vdW-DF-cx predicts that monoclinic In<sub>3</sub>BiTe (0 1 0) (P2<sub>1</sub>/m, #11) (9.4 Å film) (remark: doubtful) has an E<sub>vac</sub> − E<sub>F</sub> of 3.73 eV.
MACE-MPA-0 (machine-learned potential) predicts that hexagonal PbSe (lead monoselenide) (P6<sub>3</sub>/mmc, #194) has a VRH shear modulus G of 18.63 GPa, an E<sub>Hill</sub> of 48.91 GPa, a C<sub>11</sub> of 59.29 GPa, a C<sub>12</sub> of 30.68 GPa, a C<sub>13</sub> of 32.99 GPa and a C<sub>33</sub> of 85.44 GPa. When PbSe (Fm-3m) is measured, the shear modulus is 25.3 GPa (300 K, from measured sound speeds, ultrasonic pulse-echo) and the Young's modulus is 64.3 GPa (polycrystal, resonant ultrasound spectroscopy).
r²SCAN+rVV10 predicts that rhombohedral Ti<sub>3</sub>NiS<sub>6</sub> (11-20) (R-3, #148) (8.6 Å film) has an E<sub>vac</sub> − E<sub>F</sub> of 5.50 eV.
PET-OMat-S (machine-learned potential) gives a (100) slab of HoRu2Si2 (I4/mmm) (4.1 Å film) a surface energy γ of 2.13 J/m².
SevenNet-0 (machine-learned potential) gives tetragonal K<sub>2</sub>CdGeO<sub>4</sub> (I-4, #82) (remark: doubtful: it relaxed to a cell whose proportions differ from the given one's by over 8%) a C<sub>44</sub> of 25.77 GPa, a ν<sub>VRH</sub> of 0.351, a polycrystalline P-wave velocity of 4.036 km/s, a transverse sound velocity v<sub>t</sub> of the polycrystalline aggregate of 1.932 km/s and a Debye temperature (elastic) of 248.3 K.
DFT (r2SCAN) gives orthorhombic SrAgZn<sub>2</sub>In (1 0 0) (Imm2, #44) (8.7 Å film) an average nearest-neighbor distance ⟨d<sub>NN</sub>⟩ of 2.743 angstrom, a slab thickness between the outermost nuclei of 6.632 angstrom and a minimum nearest-neighbour distance of 2.528 angstrom.
hybrid DFT (HSE06) gives a substitutional N impurity at the O site (site 2 of 6) in monoclinic LaTiNbO<sub>6</sub> (C2, #5) (1 in 24) a substitutional energy of 5.77 eV.
BEEF-vdW gives a substitutional Ni impurity at the Co site in tetragonal TaNbRu<sub>5</sub>Co (P4/mmm, #123) (1 in 4) (remark: doubtful: it includes the strain energy of another functional's geometry) a substitutional energy of -0.31 eV.
DFT (r2SCAN) gives a substitutional Pt impurity at the Pd site (site 2 of 2) in D022 TaPd<sub>3</sub> (I4/mmm, #139) (1 in 27) a lattice parameter a of 3.898 angstrom, a unit-cell parameter c of 8.002 angstrom, a doped-site bond distance d<sub>avg</sub>, averaged over the 12 nearest neighbours of 2.783 angstrom and a ΔV/V (per-atom volumes) of 0.090 %.
rVV10 predicts that a sheet of SbSe2 (R-3m) (1 layer) has a formation energy of 0.00 eV atom⁻¹.
DFT (LDA) gives a neutral missing Zn atom (site 2 of 3) in 6H-zinc monosulfide (P6<sub>3</sub>mc, #186) (36-atom cell, Zn-rich) (remark: doubtful: it includes the strain energy of another functional's geometry) a formation energy E<sub>f</sub> of 4.30 eV.
DFT (r2SCAN) gives monoclinic Fe<sub>5</sub>Pt<sub>4</sub>Pd (1 1 0) (P2/m, #10) (9.2 Å film) a calculated E<sub>g</sub> of 0.00 eV.